Computed values

[HSE06@PBE] Zn3CdS2SeTe in Cm, biaxial ε_∥ = +1.5%, (001) plane: calculated band gap = 1.3 eV
[r2SCAN+D4] KNa2AgO2 in I4mm: calculated lowest direct bandgap = 2.669 eV
[LDA] Al4N2PAs in Imm2: ΔE_f = 0.1 eV/atom
[PBEsol] layered perovskite K2MnF4, -1.5% uniaxial strain parallel to [110]: lattice parameter a = 4.160 Å, unit-cell parameter c = 13.15 Å, theoretical density = 3.053 g/cc, avg. NN distance r_NN = 2.224 Å, shortest Mn–X distance (X in the first shell) = 2.080 Å, maximum first-shell bond length around manganese = 2.103 Å [observed: unstrained K2MnF4 (K2NiF4 type, I4/mmm): a = 4.174, c = 13.272 Å, density 3 g/cm³ (pycnometry)]